Computed values

alpha-strontium metatantalate by r2SCAN => ΔE$_f$ -3.30 eV/atom
Ge$_2$RuS$_{14}$Sm$_6$ (P3, #143) by r2SCAN (remark: 4f moments left out) => net magnetic moment μ 0.00 μB per atom